PBEsol on HSE06 geometries run on monoclinic ZrO2 in P21/c, Cl on O's site next to F on O's site, charge +1, spin 1/2, on the O site with 3 Zr at a mean 2.09 Å and the O site with 3 Zr at a mean 2.09 Å, about C1 symmetry, nucleus: Zr with 7 O at 2.05 to 2.28 Å, 3.18 Å from the atom with the most spin (remark: hardly checked against measurements for such a metal; much of the isotropic part may be the PAW potential's error; the isotropic part is numerically unsure by about 3 MHz; the orbital term is left out, and may be large; the isotropic part lacks core polarization) finished: isotropic ⁹¹Zr HFCC = 18.1 MHz
PBEsol on HSE06 geometries run on HfZrO4 (HZO) in Pc, substitutional Mn impurity at the Hf site, polar orthorhombic phase, Hf and Zr in alternate (001) planes, charge -2, spin 5/2, about C1 symmetry, nucleus: Zr with 7 O at 2.06 to 2.26 Å, 3.43 Å from the atom with the most spin (remark: hardly checked against measurements for such a metal; the isotropic part is numerically unsure by about 3 MHz; the isotropic part lacks core polarization) finished: isotropic ⁹¹Zr HFCC = -0.43 MHz